DFT results

Task: estimate the OFR2 result for a (110) film of OsAl (about 11 Å thick, with Ru for the outermost Os).
Answer: calculated band gap 0.00 eV

Task: estimate the r²SCAN+D4 result for a (100)-oriented surface of Cs2TeCl4Br2 (space group I4/mmm, No. 139) (15.1 Å slab).
Answer: E_vac − E_VBM 6.48 eV